First-principles data

- Mn at the Σ7 (0001) twist grain boundary in hcp Ru, one solute atom per 1.33 nm²: r²SCAN (remark: only its sign was checked against measurements) Rice-Wang change in cleavage work per impurity atom (negative when embrittling), impurity at its minimum-energy site on either cleaved surface -0.36 eV, solute-induced change in work of separation, with the solute at its most stable site on either fracture surface -0.04 J m⁻²
- Cl substituting for W at the coincidence interface of tetragonal WSi2(110) with Ti-terminated TiN(111), one solute atom per 0.71 nm², matched at 4:9 surface cells, rotated by 0.2°, TiN strained by 1.2% and 0.4%: PBEsol (remark: the same calculation in r2SCAN missed its lab check; an idealized interface, with no sites tried inside the TiN; the conductor would break within itself first) effect of solute on work of separation, per solute atom, Rice-Wang (positive = cohesion-enhancing, negative = embrittling), WSi2-side fracture surface carrying the solute -3.09 eV